{"compound": "In-Zn-O in the amorphous phase (In:Zn at. ratio 1:3)", "system": "O atom (bonded to 1 In and 3 Zn; 2.70 Å from the defect) at an O vacancy (charge +2; the missing O was bonded to 2 In and 2 Zn; nearest metals Zn at 2.3 Å, Zn at 2.4 Å, In at 2.5 Å, In at 2.6 Å and Zn at 2.9 Å)", "method": "DFT-r2SCAN", "remark": "not checked against measurements; a learned potential made the glass; without the cell's charged background, about 0.2 eV higher per unit of positive charge; with the core hole its sign may differ", "initial-state chemical shift of the O 1s binding energy from its mean in the defect-free film [eV]": 0.45, "initial-state ΔBE(O 1s) vs. the same atom without the defect [eV]": 0.53}
{"compound": "amorphous InGaZnO4 (cooled at 3 K/ps)", "system": "O atom (bonded to 1 In, 1 Ga and 2 Zn; 2.81 Å from the defect) at an O vacancy (charge +2; the missing O was bonded to 1 Ga and 2 Zn; nearest metals Zn at 2.2 Å, Ga at 2.7 Å, Zn at 2.8 Å, Zn at 3.0 Å and Ga at 3.5 Å)", "method": "DFT-r2SCAN", "remark": "not checked against measurements; a learned potential made the glass; includes a lasting rearrangement of the glass; without the cell's charged background, about 0.2 eV higher per unit of positive charge; with the core hole its sign may differ", "initial-state chemical shift of the O 1s binding energy from its mean in the defect-free film [eV]": -0.07, "initial-state ΔBE(O 1s) vs. the same atom without the defect [eV]": -0.34}
{"compound": "amorphous In-Ga oxide (In:Ga = 1:5)", "system": "O atom (bonded to 3 Ga; 2.62 Å from the defect) at an O vacancy holding one H (charge -1; as H on metal; the missing O was bonded to 3 Ga; nearest metals Ga at 2.0 Å, Ga at 2.2 Å, Ga at 2.2 Å, Ga at 3.4 Å and In at 3.5 Å)", "method": "DFT-r2SCAN", "remark": "not checked against measurements; a learned potential made the glass; it may ionize in a larger cell; metals trap two of the electrons, and in HSE06 such forms are almost never as stable as charge +1; without the cell's charged background, about 0.2 eV higher per unit of positive charge; with the core hole its sign may differ", "initial-state chemical shift of the O 1s binding energy from its mean in the defect-free film [eV]": 0.30, "initial-state ΔBE(O 1s) vs. the same atom without the defect [eV]": 0.22}
{"compound": "amorphous oxide with a metal composition of In:Ga:Zn = 3:1:1", "system": "O atom (bonded to 2 In and 1 Ga; to 3 In and 1 Ga without the defect; 3.05 Å from the defect) at an O vacancy (charge +2; the missing O was bonded to 1 In and 2 Ga; nearest metals Ga at 2.1 Å, Ga at 2.2 Å, In at 2.8 Å, In at 3.4 Å and In at 3.5 Å)", "method": "DFT-r2SCAN", "remark": "not checked against measurements; a learned potential made the glass; without the cell's charged background, about 0.2 eV higher per unit of positive charge; with the core hole its sign may differ", "initial-state chemical shift of the O 1s binding energy from its mean in the defect-free film [eV]": 0.04, "initial-state ΔBE(O 1s) vs. the same atom without the defect [eV]": 0.30}
{"compound": "In-Ga-O in the amorphous phase (In:Ga at. ratio 2:1)", "system": "O atom (bonded to 2 In and 1 Ga; 3.97 Å from the defect) at an O vacancy holding one H (charge +1; as H on metal; the missing O was bonded to 4 In; nearest metals In at 2.1 Å, In at 2.1 Å, In at 2.4 Å, In at 2.5 Å and Ga at 3.4 Å)", "method": "DFT-r2SCAN", "remark": "not checked against measurements; a learned potential made the glass; without the cell's charged background, about 0.2 eV higher per unit of positive charge; with the core hole its sign may differ", "initial-state chemical shift of the O 1s binding energy from its mean in the defect-free film [eV]": -0.46, "initial-state ΔBE(O 1s) vs. the same atom without the defect [eV]": 0.19}
{"compound": "Ga-Zn-O in the amorphous phase (Ga:Zn at. ratio 2:1)", "system": "O atom (bonded to 2 Ga and 1 Zn; 3.60 Å from the defect) at interstitial H (charge -1; as a hydroxyl; nearest metals Ga at 2.4 Å, Zn at 2.7 Å, Ga at 2.8 Å, Ga at 3.0 Å and Ga at 3.0 Å)", "method": "DFT-r2SCAN", "remark": "not checked against measurements; a learned potential made the glass; metals trap two of the electrons; without the cell's charged background, about 0.2 eV higher per unit of positive charge; with the core hole its sign may differ", "initial-state chemical shift of the O 1s binding energy from its mean in the defect-free film [eV]": 0.19, "initial-state ΔBE(O 1s) vs. the same atom without the defect [eV]": -0.06}
{"compound": "Ga-Zn-O in the amorphous phase (Ga:Zn at. ratio 1:2)", "system": "O atom (bonded to 4 Zn; 3.32 Å from the defect) at interstitial H (charge -1; as H on metal; nearest metals Zn at 1.6 Å, Zn at 1.8 Å, Ga at 3.2 Å, Ga at 3.4 Å and Zn at 3.5 Å)", "method": "DFT-r2SCAN", "remark": "not checked against measurements; a learned potential made the glass; usually not the lowest form at this charge; includes a lasting rearrangement of the glass; without the cell's charged background, about 0.2 eV higher per unit of positive charge; with the core hole its sign may differ", "initial-state chemical shift of the O 1s binding energy from its mean in the defect-free film [eV]": -0.40, "initial-state ΔBE(O 1s) vs. the same atom without the defect [eV]": -0.46}